Simulation summary

With RPBE//rev-vdW-DF2, we obtain for the reaction Ru(PhEt)(chd)(g) + 5 CH3CH2OH(g) → Ru(s) + 5 CH3CHO(g) + 7 C2H4(g) (PhEt: ethylbenzene, chd: 1,3-cyclohexadiene) (remark: this method missed its lab check, putting depositions too far uphill) an electronic reaction energy of 3.98 eV, a reaction free energy with each gas at 1 bar (200 °C) of -1.95 eV, a reaction free energy with each gas at 1 bar (300 °C) of -3.01 eV and a reaction free energy with each gas at 1 bar (400 °C) of -4.06 eV.